DFT results

When an O atom (bonded to 1 In, 2 Ga and 1 Zn; to 1 In and 2 Ga without the defect; 3.92 Å from the defect) at an O vacancy holding one H (charge +1; as H on metal; the missing O was bonded to 1 In and 3 Zn; nearest metals Zn at 1.9 Å, Zn at 1.9 Å, Zn at 2.3 Å, In at 2.4 Å and Ga at 3.6 Å) in amorphous InGaZnO4 (cooled at 270 K/ps) is calculated with LAK on r2SCAN geometries (remark: such values missed their lab check; a learned potential made the glass), the ¹⁷O C_Q is 2.63 MHz.